Crystal, Symmetry, System, Theory, Remark, Result
rhombohedral ZnSiPBi, "R3m, No. 160", -, GGA-PBE, -, energy of formation 0.22 eV/atom
orthorhombic ordered W₀.₅Mo₀.₅, "Cmmm, No. 65", at 6 GPa, LAK, -, density of states within about 0.2 eV of the Fermi level 0.434 states/eV per atom; mean Fermi velocity 8.711 10⁵ m/s
trigonal VMoS₂Se₂, "P3m1, No. 156", +0.75% biaxial strain in the (0001) plane, PBE+D3(BJ), -, "spin polarisation near the Fermi level -43.92 %; largest spin moment on one atom 0.722 μB; energy relative to the unstrained cell 1.304 meV/atom; mean in-plane stress, positive in tension 1.669 GPa"
hexagonal WTiO₄, "P6̄m2, No. 187", on the lattice of WMoO4, r2SCAN+D3(BJ)-ATM, doubtful, density of states within about 0.2 eV of the Fermi level 0.137 states/eV per atom